Simulation summary

[r2SCAN+rVV10] low-cristobalite SiO2(101) (single-silanol coverage: 4.9 nm⁻²), band of the Hf-N stretch of N bonded to two C, Hf and Zn (mixed with the skeletal bend at N bonded to two C, Hf and Zn; skeletal bend at Zn bonded to N and three O; one mode per cell) at the reacting site after the step Zn-O-H* + Hf(NMe2)4 → Zn-O-Hf(NMe2)3* + HNMe2 (earlier: ZnMe2 binds at O-H and loses Me as CH4, then H2O replaces the grafted group's Me with OH, releasing CH4), simulation cell of 1.6 nm² (remark: not checked against measurements; the product may have lower forms): infrared intensity per cell for polarization perpendicular to the surface = 0.0 km/mol